[r²SCAN] Ga4TiSc [I-4m2], (116) facet: specific surface energy = 1.2 J/m^2
[r²SCAN] Ru2PtGa4 [I4/mmm], (105) surface: specific surface energy = 1.5 J/m^2
[r2SCAN+rVV10] GaInSb2 [I-42d], (102) facet: specific surface energy = 0.6 J/m^2
[r²SCAN] RhBi3Ag20F32 [I-42m], (001) facet: specific surface energy = 0.3 J/m^2
[r²SCAN] ScNi3Cu2 [P63mc], (10-12) surface, no spin: specific surface energy = 2.0 J/m^2
[r²SCAN] ZrGe7O16 [I-4], (101) facet: specific surface energy = 0.9 J/m^2
[r2SCAN+rVV10] BeZn2S3 [Cc], (30-1) facet: specific surface energy = 0.7 J/m^2
[r²SCAN] Ac2Te2O7 [Fd-3m], (331) facet: specific surface energy = 0.2 J/m^2
[r²SCAN] Al2TiSi [I4/mmm], (001) facet: specific surface energy = 1.6 J/m^2
[r2SCAN+rVV10] BiSn2Ga [I-42d], (100) facet: specific surface energy = 0.7 J/m^2
[r²SCAN] Sc7CrO12 [C2/c], (111) surface: specific surface energy = 1.2 J/m^2
[r²SCAN] Pd6TaHf [P63/mmc], (10-11) facet: specific surface energy = 2.0 J/m^2